Calculated properties

FeMg₂B₆ (C2/m)
functional: MACE-MPA-0 (machine-learned potential)
minimum optical phonon frequency ω_min at the Γ point (imaginary modes negative): 134.6 cm⁻¹

MgZnO2 (P3m1)
functional: GGA-PBEsol
minimum optical phonon frequency ω_min at the Γ point (imaginary modes negative): 131.1 cm⁻¹
average high-frequency dielectric constant: 3.802
long-wavelength refractive index n∞ averaged over polarisation directions: 1.950